* monoclinic TeSe$_2$ (space group C2, #5): HSE06+D3 (remark: without LO-TO splitting) top zone-centre optical mode 237 cm-1
* monoclinic Sr$_4$As$_2$ClBr (space group P2/m, #10), (100)-plane biaxial strain: +1%: r²SCAN wavenumber of the lowest-lying optical phonon at the Brillouin zone centre (negative if imaginary) 49.94 cm-1, ⟨ε$_∞$⟩ 5.031, directionally averaged long-wavelength refractive index 2.243
* BaIrPdO6 (space group P312): r²SCAN (remark: without LO-TO splitting) top zone-centre optical mode 694 cm-1
* Z-phase TaCrN (space group P4/nmm, #129): r²SCAN wavenumber of the lowest-lying optical phonon at the Brillouin zone centre (negative if imaginary) 111.2 cm-1
* KNa2P (space group Fm-3m): HSE06 calculated E$_g$ 1.68 eV
* orthorhombic Ta$_2$WVC$_4$ (space group Cmmm, #65): HSE06 DOS near E$_F$ (about ±0.2 eV) 0.370 states/eV per atom
* tetragonal lithium aluminum disulfide (space group I$\bar{4}$2d, #122): RPA@r2SCAN formation enthalpy -1.62 eV/atom
* InB3SbAs3 (space group Pm): r²SCAN ρ$_{calc}$ 5.686 g/cc, mean nearest-neighbour distance 2.167 Å, cell length a 6.155 Å, unit-cell edge length b 3.626 Å, c 6.460 Å, conventional unit cell angle β 90.30 degrees
* lithium niobite (LiNbO$_2$), uniaxially strained by +2% along [11$\bar{2}$0]: PBEsol (remark: without LO-TO splitting) top zone-centre optical mode 695 cm-1
* cubic HfZr$_3$O (space group Pm$\bar{3}$m, #221): BEEF-vdW (remark: without LO-TO splitting) top zone-centre optical mode 444 cm-1
* γ-silicon nitride, under +3.6% shear between [001] and [110]: OFR2 total energy per atom referenced to zero strain 11.24 meV per atom, shear stress σ$_s$ 12.02 GPa
* rhombohedral Sc$_6$InGaN$_8$ (space group R3m, #160): PET-OMat-S+D3(BJ) (machine-learned potential) cell volume per atom 11.2 Å3/atom